DFT results

1. pristine Ru(0001) against a methylated amorphous SiO2 model of SiOCH bearing 2.8 Si-CH3 and 1.4 OH groups per nm², initial uptake of tricarbonyl(trimethylenemethane)ruthenium after the inhibitor 1,2,4-triazole (100 Pa; a layer with a one-molecule gap in each cell wherever it stays), P_prec = 10 Pa: transition-state theory on optB88-vdW//r²SCAN+rVV10 (no better than guessing on published processes) (remark: r2SCAN+rVV10 missed its lab check on sticking probabilities; first steps on ideal surfaces, not a film's selectivity; one patch of a glass that a learned potential made; the slab may have a lower form; this approach missed its lab check on selectivity; uptake on Ru(0001) is rough; uptake on SiOCH may be too low) decadic logarithm of the uptake rate ratio r(Ru(0001))/r(SiOCH) at 150 °C 8.2